{"formula": "cubic Pd (palladium)", "sg": "#225", "case": "(001) slab, 3.9 Å slab", "measured": "Pd (fcc, Fm-3m): mean surface energy 2.1 J/m²", "xc": "MACE-MPA-0 (machine-learned potential)", "E_surf [J m-2]": 1.51}
{"formula": "cubic MgO (magnesium monoxide)", "sg": "#225", "case": "(110) slab, 15.0 Å slab", "measured": "MgO (Fm-3m): surface energy 1.2 J/m² (298 K)", "xc": "rigid-ion Morse (force field)", "E_surf [J m-2]": 2.02}
{"formula": "(001) rutile-type silicon(IV) oxide surface", "case": "5.4 Å slab", "measured": "SiO2 (amorphous): mean surface energy 0.26 J/m² (296 K, total surface energy, anhydrous, heat of solution)", "xc": "PBE+D3(BJ)", "remark": "doubtful: it includes the strain energy of another functional's geometry", "E_surf [J m-2]": 1.35}
{"formula": "(010) orthorhombic CrTiH surface", "sg": "#38", "case": "6.4 Å slab", "xc": "PBE", "remark": "doubtful", "E_surf [J m-2]": 2.05}
{"formula": "Mg2Si", "sg": "Fm-3m", "case": "(111) surface, 7.3 Å film", "xc": "RPBE", "remark": "doubtful: it includes the strain energy of another functional's geometry", "E_surf [J m-2]": 0.54}
{"formula": "(11-20) hexagonal Sn2CuAu surface", "sg": "#187", "case": "8.6 Å slab", "xc": "MACE-MPA-0 (machine-learned potential)", "E_surf [J m-2]": 0.60}
{"formula": "cubic LaB6 (lanthanum hexaboride)", "sg": "#221", "case": "(110) slab, 14.7 Å slab", "xc": "PET-MAD-S 1.6 (machine-learned potential)", "E_surf [J m-2]": 2.72}
{"formula": "(11-20) trigonal Ga2NAs surface", "sg": "#156", "case": "7.1 Å slab", "xc": "PET-OMat-S (machine-learned potential)", "E_surf [J m-2]": 0.02}
{"formula": "(001) rock-salt scandium monoselenide surface", "sg": "#225", "case": "5.4 Å slab", "xc": "PBEsol", "E_surf [J m-2]": 0.39}
{"formula": "MgHg2", "sg": "I4/mmm", "case": "(100) surface, 5.9 Å film", "xc": "PBE", "E_surf [J m-2]": 0.46}
{"formula": "(11-20) trigonal SnGe2SeTe2 surface", "sg": "#156", "case": "4.2 Å slab", "xc": "PBE", "E_surf [J m-2]": 0.17}
{"formula": "(11-20) trigonal Zn2SSe surface", "sg": "#156", "case": "7.8 Å slab", "xc": "revTPSS", "remark": "doubtful: it includes the strain energy of another functional's geometry", "E_surf [J m-2]": 0.30}
{"formula": "(11-20) hexagonal Fe3Mn surface", "sg": "#187", "case": "6.1 Å slab", "xc": "PBEsol", "remark": "doubtful", "E_surf [J m-2]": 4.09}
{"formula": "(110) zinc-blende iron mononitride surface", "sg": "#216", "case": "10.5 Å slab", "xc": "PBE", "remark": "doubtful", "E_surf [J m-2]": 1.48}
{"formula": "(11-20) rhombohedral AlGaNP surface", "sg": "#160", "case": "3.5 Å slab", "xc": "r2SCAN", "remark": "doubtful: it includes the strain energy of another functional's geometry", "E_surf [J m-2]": 0.51}
{"formula": "hexagonal WN (tungsten mononitride)", "sg": "#194", "case": "(10-10) slab, 4.9 Å slab", "xc": "PET-MAD-S 1.6 (machine-learned potential)", "E_surf [J m-2]": 0.81}
{"formula": "(100) tetragonal Bi2LaLi surface", "sg": "#129", "case": "9.1 Å slab", "xc": "PET-OMat-S (machine-learned potential)", "E_surf [J m-2]": 0.71}
{"formula": "orthorhombic Sn (elemental tin)", "sg": "#74", "case": "(100) slab, 5.8 Å slab", "measured": "Sn (I41/amd): mean surface energy 0.68 J/m² (at the melting point)", "xc": "PBEsol", "remark": "doubtful: it includes the strain energy of another functional's geometry", "E_surf [J m-2]": 0.47}
{"formula": "orthorhombic HfZrO4 (hafnium zirconate)", "sg": "#59", "case": "(010) slab, 5.4 Å slab", "xc": "SevenNet-0 (machine-learned potential)", "E_surf [J m-2]": 1.52}
{"formula": "(100) orthorhombic WTa surface", "sg": "#65", "case": "4.8 Å slab", "xc": "PBEsol", "E_surf [J m-2]": 3.73}
{"formula": "(11-20) O2-lithium cobalt dioxide surface", "sg": "#186", "case": "4.2 Å slab", "xc": "PBE+U", "remark": "doubtful: it includes the strain energy of another functional's geometry", "E_surf [J m-2]": 2.58}
{"formula": "(111) L12 Zn3Nb surface", "sg": "#221", "case": "6.8 Å slab", "xc": "PBE", "E_surf [J m-2]": 1.86}
{"formula": "tetragonal In (indium metal)", "sg": "#139", "case": "(100) slab, 15.4 Å slab", "measured": "In (I4/mmm): mean surface energy 0.674 J/m² (high temperature, near melting point)", "xc": "PET-OMat-S (machine-learned potential)", "remark": "doubtful", "E_surf [J m-2]": 0.39}
{"formula": "(111) fluorite-type nickel disilicide surface", "case": "6.2 Å slab", "xc": "rev-vdW-DF2", "remark": "doubtful: it includes the strain energy of another functional's geometry", "E_surf [J m-2]": 1.28}